First-principles data

In-Ga-Zn oxide (amorphous, 10:1:1 metal atomic ratio), In atom (neighbours O at 2.10, 2.14, 2.14 and 2.21 Å; H at 1.80 Å; nearest metal In at 3.32 Å; 1.8 Å from the defect) at an O vacancy with one H 3.1 Å away (charge -1; as H on metal; the missing O was bonded to 4 In; the metals nearest to the vacant site are In at 1.7 Å, In at 1.9 Å, In at 2.2 Å, In at 3.1 Å and In at 3.7 Å) by HSE06 ΔSCF on r2SCAN geometries (remark: not checked against measurements; a learned potential made the glass; it may ionize in a larger cell; metals trap two of the electrons, and in HSE06 such forms are almost never as stable as charge +1; without the cell's charged background, about 0.2 eV higher per unit of positive charge) => core-level In 3d binding-energy shift (relative to its element's mean in the defect-free film) 0.17 eV
amorphous InGaZnO₄ generated with a cooling rate of 3 K/ps, In atom (neighbours O at 2.04, 2.14, 2.28, 2.41 and 2.58 Å; H at 1.78 Å; nearest metal In at 3.14 Å; 1.78 Å from the defect) at an O vacancy with one H 3.6 Å away (charge -1; as H on metal; the missing O was bonded to 2 In and 1 Zn; the metals nearest to the vacant site are Zn at 1.4 Å, Ga at 1.5 Å, In at 2.4 Å, Zn at 2.9 Å and Zn at 3.5 Å) by LAK ΔSCF on r2SCAN geometries (remark: not checked against measurements; a learned potential made the glass; metals trap two of the electrons, and in HSE06 such forms are almost never as stable as charge +1; without the cell's charged background, about 0.2 eV higher per unit of positive charge) => core-level In 3d binding-energy shift (relative to its element's mean in the defect-free film) 0.23 eV
amorphous indium-gallium oxide (1:2 In:Ga), In atom (with a share of the trapped electrons; neighbours O at 2.06, 2.12, 2.36 and 2.36 Å; nearest metal Ga at 2.60 Å; 3.05 Å from the defect) at interstitial H (charge -1; as a hydroxyl; nearest metals Ga at 2.5 Å, Ga at 2.6 Å, In at 2.8 Å, In at 3.0 Å and In at 3.1 Å) by LAK ΔSCF on r2SCAN geometries (remark: not checked against measurements; a learned potential made the glass; metals trap two of the electrons, and in HSE06 such forms are almost never as stable as charge +1; includes a lasting rearrangement of the glass; without the cell's charged background, about 0.2 eV higher per unit of positive charge) => core-level In 3d binding-energy shift (relative to its element's mean in the defect-free film) -0.29 eV
amorphous indium-zinc oxide (1:3 In:Zn), In atom (neighbours O at 2.08, 2.09, 2.17, 2.26, 2.28 and 2.28 Å; nearest metal Zn at 3.01 Å; 2.67 Å from the defect) at interstitial H (charge +1; as a hydroxyl; nearest metals Zn at 2.4 Å, Zn at 2.5 Å, In at 2.6 Å, In at 2.7 Å and In at 2.7 Å) by r2SCAN ΔSCF (remark: not checked against measurements; a learned potential made the glass; without the cell's charged background, about 0.2 eV higher per unit of positive charge) => core-level In 3d binding-energy shift (relative to its element's mean in the defect-free film) -0.23 eV
non-crystalline In₂O₃, In atom (with a share of the trapped electrons; neighbours O at 2.18, 2.25, 2.25 and 2.26 Å; nearest metal In at 3.08 Å; 1.91 Å from the defect) at an O vacancy with one H 3.8 Å away (charge -1; as H on metal; the missing O was bonded to 3 In; the metals nearest to the vacant site are In at 1.8 Å, In at 1.9 Å, In at 2.2 Å, In at 3.5 Å and In at 3.5 Å) by r2SCAN ΔSCF (remark: not checked against measurements; a learned potential made the glass; it may ionize in a larger cell; metals trap two of the electrons, and in HSE06 such forms are almost never as stable as charge +1; without the cell's charged background, about 0.2 eV higher per unit of positive charge) => core-level In 3d binding-energy shift (relative to its element's mean in the defect-free film) -0.50 eV
amorphous indium-gallium oxide (3:1 In:Ga), In atom (neighbours O at 2.07, 2.19, 2.21, 2.24 and 2.31 Å; H at 1.80 Å; nearest metal Ga at 3.07 Å; 1.8 Å from the defect) at interstitial H (charge -1; as H on metal; nearest metals In at 1.8 Å, In at 1.9 Å, In at 2.9 Å, In at 3.2 Å and In at 3.3 Å) by HSE06 ΔSCF on r2SCAN geometries (remark: not checked against measurements; a learned potential made the glass; usually not the lowest form at this charge; without the cell's charged background, about 0.2 eV higher per unit of positive charge) => core-level In 3d binding-energy shift (relative to its element's mean in the defect-free film) -0.44 eV
In-Ga-Zn oxide (amorphous, 5:1:6 metal atomic ratio), In atom (neighbours O at 2.12, 2.12, 2.20, 2.23, 2.27 and 2.30 Å; nearest metal Zn at 2.83 Å), defect-free, quenched sample 5 by r2SCAN ΔSCF (remark: not checked against measurements; a learned potential made the glass) => core-level In 3d binding-energy shift (relative to its element's mean in the defect-free film) -0.15 eV